Calculated properties

Crystal	Symmetry	System	Method	Result
In4NPAs2	P1	P1 order with 58% unlike pairs	PET-OMat-S (machine-learned potential)	bulk modulus K 59 GPa
ordered Sn0.75Si0.25O2	Cmmm	+3% biaxial strain parallel to (100), zero out-of-plane strain	PBE+D3(BJ)	strain energy per atom 29.62 meV per atom; mean in-plane stress (negative in compression) 12.84 GPa
CdZnTe2	R3m	at 0.5 GPa	DFT-PBE	ΔV/V -1.258 %
BN	-	two-dimensional crystal	HSE06@PBE	IP 6.6 eV